crystal  case  method  remark  result
180° domain wall on (100) in polar orthorhombic (Pca21) Hf₀.₅Zr₀.₅O₂  with the tetragonal pattern kept and the polar layers shifted by half a cell, cations ordered in planes that alternate along c, at -2% biaxial strain across the polar axis  HSE06 on r2SCAN+rVV10 geometries  not checked against measurements  domain wall energy per unit area 468.5 mJ/m²; barrier for rigid one-step wall motion, O staying in its cation tetrahedron 9.2 mJ/m²
180° domain wall on (010) in polar orthorhombic (Pca21) HfO₂  with the tetragonal pattern reversed and the polar layers in register, which is locally Pbca, strained across the polar axis by 0% along a and +3% along b  r²SCAN  not checked against measurements  domain wall energy per unit area 0.0 mJ/m²; barrier per unit wall area for the whole wall to advance one step, oxygen through the cation plane 269.5 mJ/m²; polarization jump across the wall, with O passing through the cation plane 140.1 μC cm⁻²
180° domain wall on (100) in polar orthorhombic (Pca21) ZrO₂  with the tetragonal pattern reversed and the polar layers shifted by half a cell  HSE06 on r2SCAN+rVV10 geometries  not checked against measurements  domain wall energy per unit area 763.7 mJ/m²; barrier for rigid one-step wall motion, O staying in its cation tetrahedron 233.6 mJ/m²
180° domain wall parallel to (314̄0) in GaN (wurtzite, P6_3mc)  IDB* structure, kink-kink separation 3.5 cells, kink-mediated wall motion using the existing kinks, ε_biax = +1% (⊥ polar axis)  HSE06 on r2SCAN+rVV10 geometries  not checked against measurements  domain wall energy per unit area 326.2 mJ/m²; ΔE‡ for a one-step displacement of the whole domain wall, per wall area 142.0 mJ/m²
the 180° domain wall on (10-10) in wurtzite AlN  the zigzag inversion boundary IDB*, at -4% biaxial strain across the polar axis  r2SCAN+rVV10  not checked against measurements  domain wall energy per unit area 303 mJ/m²; ΔE‡ for a one-step displacement of the whole domain wall, per wall area 820.8 mJ/m²; Ec for barrierless motion of the whole domain wall (0 K) 40 MV/cm; difference in polarization between the domains on either side of the wall 310.0 μC cm⁻²